Simulation summary

Calculations on Pt substituting for Pd (11-fold site) in Pd5CdSe (P4/mmm) (20% Pt) with LDA+SOC yield an electronic density of states near the Fermi level (within about 0.4 eV) of 0.380 states/eV per atom.
With PBE, we obtain for a neutral nitrogen vacancy (site 1 of 3) in rhombohedral Hf3ZrCN3 (#160) (32-atom cell) an electronic density of states near the Fermi level (within about 0.4 eV) of 0.288 states/eV per atom.